First-principles data

crystal & symmetry & system & functional & density of states at the Fermi level [states/(eV atom)] \\
\hline
tetragonal Os2Al3 & I4/mmm & random distribution of Al on the Os sublattice, 6.0 per 100 lattice sites, or 15% of the Os sites & LDA on PBEsol geometries & 0.30 \\